First-principles data

Calculations on a recoiling Ga atom in InGaAs2 (CuAu-ordered zinc blende structure, bonded to 4 As, 144-atom cell at 0 K, kicked along [-0.41 -1 -0.02], 41° from pointing at a bonded neighbour, on a line that passes 1.3 Å from the As atom 4.7 Å ahead) with r²SCAN molecular dynamics yield a highest kinetic energy reached by any atom except the primary knock-on atom after a recoil of 6.91 eV of 1.4 eV, a highest kinetic energy reached by any atom except the primary knock-on atom after a recoil of 8.29 eV of 1.6 eV, a highest kinetic energy reached by any atom except the primary knock-on atom after a recoil of 9.95 eV of 1.7 eV, a highest kinetic energy reached by any atom except the primary knock-on atom after a recoil of 11.9 eV of 2.0 eV, a highest kinetic energy reached by any atom except the primary knock-on atom after a recoil of 14.3 eV of 3.3 eV and a highest kinetic energy reached by any atom except the primary knock-on atom after a recoil of 17.2 eV of 5.0 eV.
Calculations on the boron recoil atom in boron nitride in F$\bar{4}$3m (struck atom coordinated to 4 N, 184 atoms per cell, 0 K, momentum transfer along [0.27 -0.77 1], 48° off the direction to a bonded atom, B lying 2.5 Å downrange at a lateral offset of 0.6 Å) with r²SCAN molecular dynamics yield a highest kinetic energy reached by any atom except the primary knock-on atom after a recoil of 74 eV of 14.3 eV, a highest kinetic energy reached by any atom except the primary knock-on atom after a recoil of 88.7 eV of 22.6 eV, a highest kinetic energy reached by any atom except the primary knock-on atom after a recoil of 106 eV of 24.2 eV, a highest kinetic energy reached by any atom except the primary knock-on atom after a recoil of 117 eV of 20.6 eV and a highest kinetic energy reached by any atom except the primary knock-on atom after a recoil of 128 eV of 20.1 eV.